Computed values

Task: estimate the r²SCAN on r²SCAN+rVV10 geometries result for Al impurity replacing Hf at the 180° DW on (010) in the polar o-phase (Pca2_1) of HfO2 (unflipped tetragonal distortion, zero polar-layer shift across the wall, q = -1, defect at x = 0, y = 0, z = 0 of the nonpolar parent cell, areal density 1/(53 Å²) on the wall, wall migration with oxygen remaining in the same tetrahedral hole) (remark: not checked against measurements; the wall slides freely from some places; uncorrected for its images' field, which can attract the wall).
Answer: highest overall climb for the wall to pass the defect (easier direction) 0.607 eV and highest overall climb for the wall to pass the defect (harder direction) 0.607 eV